Computed values

With HSE06, we obtain for C on N's site next to Ge on Al's site in wurtzite AlN (P63mc) (charge -1, spin 1/2, about Cs symmetry, nucleus: Al with 4 N at 1.85 to 1.91 Å, 3.16 Å from the atom with the most spin, mean of 2 alike) (remark: this charge is never the stable one; rough, as it's sensitive to the k-mesh; the isotropic part lacks core polarization) a principal ²⁷Al hyperfine coupling of smallest magnitude of 8.68 MHz, an aluminum-27 A-tensor principal value ranked second by magnitude of 9.23 MHz and an aluminum-27 A-tensor principal value with the largest magnitude of 12.5 MHz.